DFT results

formula, system, theory, remark, stable charge with the Fermi level at the VBM of orthorhombic Hf0.5Zr0.5O2 [e], stable charge with the Fermi level at the CBM of orthorhombic Hf0.5Zr0.5O2 [e]
an O vacancy with added 2 H near the interface of orthorhombic Hf0.5Zr0.5O2(100) on amorphous SiO2, 0.7 Å into the orthorhombic Hf0.5Zr0.5O2 from interface 1, HISS, one site in one model; shallow levels aren't counted; the passivant doesn't stay bonded at the defect; its depth differs with its charge, 4, 0.00